Task: estimate the r2SCAN ΔSCF result for the (Al_Y–Si_Y) defect complex in C-type Y2O3 (charge -1, on the Y site with 6 O at 2.28 Å and the Y site with 6 O at 2.25 to 2.33 Å, atom: Al with 4 O at 1.79 to 1.88 Å, part of the defect) (remark: such values missed their lab check, which had only other elements).
Answer: core-level Al 2p binding-energy shift (relative to Al on Y's site at charge 0) -0.71 eV, initial-state part of the Al 2p shift (relative to Al on Y's site at charge 0) -0.74 eV and final-state (screening) part of the Al 2p shift (relative to Al on Y's site at charge 0) 0.03 eV

Task: estimate the r2SCAN ΔSCF result for the (Al_Hf–F_O) defect complex in HfZrO4 in Pc (polar orthorhombic phase, Hf and Zr in alternate (001) planes, charge -2, on the O site with 2 Hf at 2.04 to 2.13 Å and 1 Zr at 2.17 Å, atom: Al with 5 O at 1.89 to 2.00 Å and 1 F at 1.92 Å, part of the defect) (remark: such values missed their lab check, which had only other elements).
Answer: core-level Al 2p binding-energy shift (relative to Al on Hf's site at charge -1) 0.04 eV, initial-state part of the Al 2p shift (relative to Al on Hf's site at charge -1) -0.02 eV and final-state (screening) part of the Al 2p shift (relative to Al on Hf's site at charge -1) 0.06 eV

Q: What does PBEsol ΔSCF on HSE06 geometries give for an Al atom (bonded to 5 O at 1.80 to 2.00 Å; bonded to the added O; 3.5 Å into the amorphous Al2O3 from the interface) at interstitial O (charge -2; 1.8 Å into the amorphous Al2O3 from the interface) in a stack of amorphous Al2O3 on amorphous InGaZnO4 (remark: atoms' shifts narrowly missed their lab check; one small model of the interface; includes a wider rearrangement of the stack; atoms move off their sites; the frozen core made Al's shifts 12% off in test molecules)?
A: The core-level Al 2p binding-energy shift (relative to the mean line inside the amorphous Al2O3 without the defect) is -0.60 eV, the initial-state part of the Al 2p shift (relative to the mean line inside the amorphous Al2O3 without the defect) is -0.58 eV and the final-state (screening) part of the Al 2p shift (relative to the mean line inside the amorphous Al2O3 without the defect) is -0.02 eV.

Task: estimate the HSE06 ΔSCF on r2SCAN geometries result for the (Al_Zr–Ta_Zr) defect complex in baddeleyite (ZrO2) (charge 0, atom: Al with 6 O at 1.86 to 2.09 Å, part of the defect) (remark: such values missed their lab check, which had only other elements).
Answer: core-level Al 2p binding-energy shift (relative to Al on Zr's site at charge -1) 0.14 eV

Task: estimate the r2SCAN ΔSCF result for the (Sr_La–H_i) defect complex in rhombohedral LaAlO3 in R-3c (charge 0, atom: Al with 6 O at 1.81 to 2.06 Å, 2.0 Å from the defect) (remark: such values missed their lab check, which had only other elements).
Answer: core-level Al 2p binding-energy shift (relative to the perfect crystal) 0.24 eV, initial-state part of the Al 2p shift (relative to the perfect crystal) 0.24 eV and final-state (screening) part of the Al 2p shift (relative to the perfect crystal) 0.00 eV

Task: estimate the r2SCAN ΔSCF on HSE06 geometries result for an Al atom (bonded to 4 O at 1.71 to 1.81 Å; 2.5 Å from the defect's centre; 0.7 Å into the amorphous Al2O3 from the interface) at an O vacancy (charge +2; 1.9 Å into the amorphous Al2O3 from the interface) in a stack of bixbyite-In2O3(001)/a-Al2O3 heterostructure (remark: atoms' shifts narrowly missed their lab check; one small model of the interface; includes a wider rearrangement of the stack; the frozen core made Al's shifts 12% off in test molecules).
Answer: core-level Al 2p binding-energy shift (relative to the same atom without the defect) 0.56 eV

Q: What does r2SCAN ΔSCF give for an Al atom (bonded to 1 F at 1.90 Å and 8 Ti at 2.65 to 3.16 Å; bonded to the added F; 4.1 Å into the electrode from the electrode's outer plane) at interstitial F (4.1 Å into the electrode from the electrode's outer plane) in a stack of Ti3AlC(001)/m-HfO2(001)/Ti3AlC(001) stack (remark: atoms' shifts narrowly missed their lab check; one small model of the interface; the stack's own moments are left out; the frozen core made Al's shifts 12% off in test molecules)?
A: The core-level Al 2p binding-energy shift (relative to the same atom without the defect) is 0.82 eV.

Q: What does r2SCAN ΔSCF on HSE06 geometries give for an Al atom (bonded to 4 N at 1.87 to 1.93 Å; 2.0 Å from the defect's centre; 3.1 Å into the Al0.25Ga0.75N from the interface at the N face (000-1) of Al0.25Ga0.75N) at interstitial H (charge +1; 5.1 Å into the Al0.25Ga0.75N from the interface at the N face (000-1) of Al0.25Ga0.75N) in a stack of Al0.25Ga0.75N/Si3N4 heterostructure formed on the polar surfaces of Al0.25Ga0.75N (remark: atoms' shifts narrowly missed their lab check; one small model of the interface; the frozen core made Al's shifts 12% off in test molecules)?
A: The core-level Al 2p binding-energy shift (relative to the mean line inside the Al0.25Ga0.75N without the defect) is 0.58 eV.

Task: estimate the r2SCAN ΔSCF result for Al on La's site next to Ge on La's site in hexagonal La2O3 in P-3m1 (charge -3, atom: Al with 4 O at 1.76 to 1.80 Å, part of the defect) (remark: such values missed their lab check, which had only other elements).
Answer: core-level Al 2p binding-energy shift (relative to Al on La's site at charge 0) -0.46 eV, initial-state part of the Al 2p shift (relative to Al on La's site at charge 0) -0.42 eV and final-state (screening) part of the Al 2p shift (relative to Al on La's site at charge 0) -0.04 eV

Q: What does HSE06 ΔSCF on r2SCAN geometries give for the (Ga_Al–N_i) defect complex in AlN (charge +3, atom: Al with 5 N at 1.84 to 2.30 Å and 3 Al at 2.59 to 2.60 Å, 2.3 Å from the defect) (remark: such values missed their lab check, which had only other elements)?
A: The core-level Al 2p binding-energy shift (relative to the perfect crystal) is 1.77 eV.

Q: What does PBEsol ΔSCF on HSE06 geometries give for an Al atom (bonded to 4 O at 1.73 to 1.81 Å; 2.1 Å from the defect's centre; 4.0 Å into the amorphous Al2O3 from the interface) at an O vacancy (charge +2; 4.4 Å into the amorphous Al2O3 from the interface) in a stack of amorphous Al2O3 on β-Ga2O3(-201) (remark: atoms' shifts narrowly missed their lab check; one small model of the interface; the glass has partly ordered; the frozen core made Al's shifts 12% off in test molecules)?
A: The core-level Al 2p binding-energy shift (relative to the mean line inside the amorphous Al2O3 without the defect) is 1.30 eV, the initial-state part of the Al 2p shift (relative to the mean line inside the amorphous Al2O3 without the defect) is 1.33 eV and the final-state (screening) part of the Al 2p shift (relative to the mean line inside the amorphous Al2O3 without the defect) is -0.03 eV.

Task: estimate the r2SCAN ΔSCF on HSE06 geometries result for an Al atom (bonded to 4 N at 1.87 to 1.91 Å; 2.3 Å from the defect's centre; 0.9 Å into the Al0.25Ga0.75N from the interface at the N face (000-1) of GaN) at interstitial H (charge +1; 2.3 Å into the Al0.25Ga0.75N from the interface at the N face (000-1) of GaN) in a stack of pseudomorphic Al0.25Ga0.75N/GaN(0001) (remark: atoms' shifts narrowly missed their lab check; one small model of the interface; the alloy is an ordered stand-in; the frozen core made Al's shifts 12% off in test molecules).
Answer: core-level Al 2p binding-energy shift (relative to the mean line inside the Al0.25Ga0.75N without the defect) 0.35 eV

Task: estimate the r2SCAN ΔSCF result for the (Al_B–Si_B) defect complex in hexagonal BN (at the measured lattice, charge -1, atom: Al with 4 N at 1.74 to 2.09 Å, part of the defect) (remark: such values missed their lab check, which had only other elements).
Answer: core-level Al 2p binding-energy shift (relative to Al on B's site at charge 0) -0.57 eV, initial-state part of the Al 2p shift (relative to Al on B's site at charge 0) -0.53 eV and final-state (screening) part of the Al 2p shift (relative to Al on B's site at charge 0) -0.04 eV

Q: What does r2SCAN ΔSCF give for Al on Zn's site next to N on Se's site in zinc-blende ZnSe in F-43m (charge 0, atom: Al with 1 N at 1.85 Å and 3 Se at 2.48 Å, part of the defect) (remark: such values missed their lab check, which had only other elements)?
A: The core-level Al 2p binding-energy shift (relative to Al on Zn's site at charge +1) is -0.62 eV, the initial-state part of the Al 2p shift (relative to Al on Zn's site at charge +1) is -0.77 eV and the final-state (screening) part of the Al 2p shift (relative to Al on Zn's site at charge +1) is 0.15 eV.

Q: What does LAK ΔSCF on r2SCAN geometries give for an Al atom (bonded to 5 O at 1.76 to 2.12 Å; 5.0 Å into the amorphous Al2O3 from the electrode's outer plane) in a stack of amorphous Al2O3 between TaN(001) electrodes (remark: atoms' shifts narrowly missed their lab check; one small model of the interface; the stack has a lower, rebuilt form; the shift's zero is unsure by a few tenths of an eV; the frozen core made Al's shifts 12% off in test molecules)?
A: The core-level Al 2p binding-energy shift (relative to the mean line 3 to 5.5 Å from the metal in the amorphous Al2O3) is 0.30 eV.

Task: estimate the r2SCAN ΔSCF result for C on O's site next to interstitial Cu in α-Al2O3 in R-3c (charge -1, atom: Al with 5 O at 1.84 to 2.30 Å and 1 C at 1.86 Å, 1.9 Å from the defect) (remark: such values missed their lab check, which had only other elements).
Answer: core-level Al 2p binding-energy shift (relative to the perfect crystal) -1.72 eV, initial-state part of the Al 2p shift (relative to the perfect crystal) -1.43 eV and final-state (screening) part of the Al 2p shift (relative to the perfect crystal) -0.29 eV

Task: estimate the HSE06 ΔSCF result for an Al atom (bonded to 3 O at 1.74 to 1.80 Å and 1 N at 1.80 Å; bonded to the added N; 0.4 Å into the amorphous Al2O3 from the interface) at an O vacancy with added N (charge -1; 0.1 Å into the amorphous In3GaZn2O8 from the interface) in a stack of amorphous Al2O3 on amorphous In3GaZn2O8 (remark: atoms' shifts narrowly missed their lab check; one small model of the interface; the frozen core made Al's shifts 12% off in test molecules).
Answer: core-level Al 2p binding-energy shift (relative to the same atom without the defect) -0.74 eV

Q: What does r2SCAN ΔSCF give for an Al atom (bonded to 4 O at 1.70 to 1.82 Å; 5.2 Å into the amorphous Al2O3 from the electrode's outer plane) in a stack of amorphous Al2O3 sandwiched between two Mo(110) electrodes (remark: atoms' shifts narrowly missed their lab check; one small model of the interface; the stack has a lower, rebuilt form; the shift's zero is unsure by a few tenths of an eV; the frozen core made Al's shifts 12% off in test molecules)?
A: The core-level Al 2p binding-energy shift (relative to the mean line 3 to 5.5 Å from the metal in the amorphous Al2O3) is -0.24 eV.

Task: estimate the HSE06 ΔSCF result for an Al atom (bonded to 4 O at 1.76 to 1.81 Å; 2.6 Å from the defect's centre; 3.3 Å into the amorphous Al2O3 from the interface) at an O vacancy (charge +2; 5.2 Å into the amorphous Al2O3 from the interface) in a stack of a-Al2O3-coated a-SiO2 (remark: atoms' shifts narrowly missed their lab check; one small model of the interface; includes a wider rearrangement of the stack; the frozen core made Al's shifts 12% off in test molecules).
Answer: core-level Al 2p binding-energy shift (relative to the same atom without the defect) 0.47 eV

Task: estimate the PBEsol ΔSCF on HSE06 geometries result for an Al atom (bonded to 5 O at 1.81 to 1.92 Å; 2.3 Å from the defect's centre; 4.4 Å into the amorphous Al2O3 from the interface at the Ga face (0001) of GaN) at interstitial H (charge +1; 5.3 Å into the amorphous Al2O3 from the interface at the N face (000-1) of GaN) in a stack of Al2O3 film on the GaN(0001) substrate (remark: atoms' shifts narrowly missed their lab check; one small model of the interface; the glass has partly ordered; includes a wider rearrangement of the stack; the frozen core made Al's shifts 12% off in test molecules).
Answer: core-level Al 2p binding-energy shift (relative to the mean line inside the amorphous Al2O3 without the defect) -0.07 eV, initial-state part of the Al 2p shift (relative to the mean line inside the amorphous Al2O3 without the defect) -0.06 eV and final-state (screening) part of the Al 2p shift (relative to the mean line inside the amorphous Al2O3 without the defect) -0.01 eV